Calculated properties

crystal; space group; system; theory; remark; result
VIr2; C2/m, No. 12; -; HSE06 hybrid DFT; -; volume 13.6 Å³ per atom
CrRu5; P4/mmm, No. 123; -; LAK; -; density of states within about 0.4 eV of the Fermi level 1.128 states/eV per atom
Mn4FeCoNi2; Pmmm, No. 47; 1 + 1 superlattice; r2SCAN meta-GGA; doubtful: it includes the strain energy of another functional's geometry; formation energy 0.30 eV per atom
Zr3Cd; Pm-3n, No. 223; -; v2-sregTM; -; calculated band gap 0.00 eV
Zr2PtCo3Si2Ge2; Pm, No. 6; 2 + 2 superlattice; HSE06 hybrid DFT; -; density of states within about 0.4 eV of the Fermi level 0.308 states/eV per atom
Sr4CuAuBi2; P4/nmm, No. 129; 2 + 2 superlattice; HSE06 hybrid DFT; -; "density 6.723 g/cm³; mean distance to the nearest neighbour 3.451 Å; lattice constant a 5.640 Å; lattice constant c 15.98 Å; mean distance from Au to its 8 nearest neighbours 3.455 Å; mean distance from Cu to its 8 nearest neighbours 3.456 Å"
Mg2SiAl2; P2/m, No. 10; -; DFT (PBEsol); -; "density 2.436 g/cm³; mean distance to the nearest neighbour 2.760 Å; mean distance from Si to its 12 nearest neighbours 2.944 Å"
GeSe2; P4_2/nmc, No. 137; -; r²SCAN+D3(BJ); -; median energy of the optical transitions 5.007 eV